Computed values

Formula	Space group	System	Method	Result
SrSn2As2	R-3m	(01-15) surface, ending in SnAs over Sr	r²SCAN+rVV10	surface energy per unit area 0.5 J/m2
stannite Cu₂ZnGeSe₄	I4̄2m	H at an interstitial site (Hᵢ), growth conditions most conducive to defect formation	r²SCAN with HSE06 band edges	ΔHf (EF = E_VBM + Eg/2) 1.67 eV